According to r2SCAN meta-GGA, Sr2Ti2AsSbOF2 in I4mm has a cell parameter a of 4.072 Å and a lattice parameter c of 20.23 Å.